DFT results

InAl3P3As [Pm, no. 6] by PBEsol -> ΔH_f -0.44 eV/atom
BaAgSb [P63/mmc, no. 194] by M05-2X -> calculated bandgap energy 2.64 eV
CaPtAl2 [R3m, no. 160] by PET-OMat-S (machine-learned potential) -> volume 21.7 A^3/atom
tribarium silicate [P-43m, no. 215] by MACE-MPA-0+D3(BJ) (machine-learned potential) -> ΔH_f -3.04 eV/atom
AuNi5 [Cmmm] by vdW-DF-cx -> magnetization M 0.45 μB/atom
Ba3SnS4 [Pmm2], at 8 GPa by HSE06 -> calculated direct band gap 1.784 eV
Cd3HgSTe3 [P3m1, no. 156] by PBEsol -> lowest Γ-point phonon frequency excluding acoustic modes (imaginary reported as negative) 19.81 1/cm
ScInF4 [C2/c] by PET-MAD-S 1.6 (machine-learned potential) -> ΔH_f -3.47 eV/atom
CsRbNa2S2 [P4mm, no. 99] by r2SCAN+D4 -> ΔH_f -1.31 eV/atom
MoNi5 [Cmmm, no. 65], at 2 GPa by r2SCAN -> lowest Γ-point phonon frequency excluding acoustic modes (imaginary reported as negative) 170.7 1/cm
IBrCl2 [P-1, no. 2], at 2 GPa by MACE-MPA-0+D3(BJ) (machine-learned potential) (remark: without LO-TO splitting) -> highest-frequency Γ mode without LO–TO splitting 314 1/cm
BaGeF6 [R-3] by optPBE-vdW -> bulk elastic modulus 24 GPa
LaCu2Ni3 [P6/mmm] by optB86b-vdW -> D(E) averaged from about 0.2 eV below to about 0.2 eV above E_F 0.575 states/eV per atom
NbRh5 [Cmmm, no. 65], +2.4% biaxial strain in the (001) plane by MS1 -> D(E) averaged from about 0.2 eV below to about 0.2 eV above E_F 0.744 states/eV per atom
Mg2AgInSe4 [I-42m, no. 121], -1.5% biaxial strain in the (100) plane by HSE06 -> calculated direct band gap 2.167 eV, E_strained − E_unstrained 1.747 meV atom⁻¹, mean in-plane stress (negative in compression) -0.690 GPa
SbAlSe3 [R3m, no. 160] by r2SCAN+rVV10 -> directionally averaged hole effective mass (harmonic mean) 0.438 mₑ
Zr3Mo [Immm, no. 71] by SevenNet-0 (machine-learned potential) (remark: doubtful: it relaxed to a cell whose proportions differ from the given one's by over 8%) -> volume 21.0 A^3/atom
Zn4Pb2Se4TeS [Cm, no. 8] by PET-MAD-S 1.6 (machine-learned potential) -> ΔH_f -0.66 eV/atom
PtRh3 [Pmm2, no. 25], on the lattice of PtAu3 by r2SCAN (remark: doubtful) -> electron-phonon interaction constant lambda 2.320, electronic MFP λ_e (T = 300 K) 0.718 nm
P4Se4Br3Cl [Cm, no. 8] by HSE06+D3(BJ) -> calculated direct band gap 1.364 eV
ordered Si0.5Ge0.375Sn0.125 [R3m, no. 160] by r2SCAN+SOC -> volume 22.7 A^3/atom
LaCaSi4 [I-4m2, no. 119] by SOGGA -> ΔH_f -0.62 eV/atom
Ca7MgSeSTe6 [Pm, no. 6] by r2SCAN -> ΔH_f -1.79 eV/atom
NbCu3 [P4/nmm, no. 129] by r2SCAN -> lowest Γ-point phonon frequency excluding acoustic modes (imaginary reported as negative) 69.77 1/cm
Hg4MnSe2Te3 [Imm2, no. 44] by LDA (remark: not the ground state) -> D(E) averaged from about 0.2 eV below to about 0.2 eV above E_F 0.073 states/eV per atom, spin polarization ratio near the Fermi energy 52.30 %, largest local spin magnetic moment μ_spin 4.135 μ_B
Ba2InO3Br [P4/nmm, no. 129], -1% biaxial strain in the (001) plane by PBEsol -> lowest Γ-point phonon frequency excluding acoustic modes (imaginary reported as negative) 37.64 1/cm, relative permittivity ε_r (electronic contribution, averaged over directions) 4.429, n_∞ (orientational average) 2.104, birefringence Δn (n_e − n_o) 0.000
LiHfPtGa [F-43m, no. 216] by r2SCAN -> ΔH_f -0.92 eV/atom
LaLu2Ga2 [Fmmm, no. 69] by HSE06 -> D(E) averaged from about 0.4 eV below to about 0.4 eV above E_F 0.534 states/eV per atom
KIn4 [I4/mmm] by r2SCAN -> lattice parameter along the a axis 4.848 Å, unit-cell edge length c 12.74 Å, density 5.527 g cm⁻³, mean NN distance 3.084 Å
MgCdZn2TeSe3 [Cm, no. 8] by r2SCAN -> average electron effective mass 0.14 mₑ
InAl3P2Sb2 [Cm, no. 8], +2.25% shear strain between [010] and [001] by PBEsol -> calculated direct band gap 0.640 eV
ordered Mo0.75W0.25O3 [Pm, no. 6] by HISS -> calculated bandgap energy 3.20 eV